First-principles data

With PBEsol, we obtain for the band of the antisymmetric C-H stretch of CH2 bonded to two C (mixed with the antisymmetric C-H stretch of CH2 bonded to C and Si; one mode per cell) at the reacting site after the step O-H* + Si(nPr)(OMe)3 → O-Si(nPr)(OMe)2* + MeOH on amorphous SiO₂ with 4.1 OH/nm² (1.5 nm² cell) (remark: one small patch, and a learned potential made the glass; the product may have lower forms) a ⟨d⟩ of the stretching bonds of 1.106 angstrom.
Calculations on the band of the C-C stretch of CH3 bonded to C (mixed with the wag of CH2 bonded to C and Si; one mode per cell) at the reacting site after the step Si-H* + Si(nPr)Cl3 → Si-Si(nPr)Cl2* + HCl on Si(100)-(2×1), with one H on each dimer atom (1.2 nm² cell) with PBEsol (remark: the product may have lower forms) yield a ⟨d⟩ of the stretching bonds of 1.521 angstrom.